Simulation summary

Q: What does mBEEF give for Al3CuRuCo [#139] (remark: doubtful: it includes the strain energy of another functional's geometry)?
A: The mixing energy relative to Ru2CuAl3 and Co2CuAl3 in the P4/mmm structure is 3.002 meV per atom.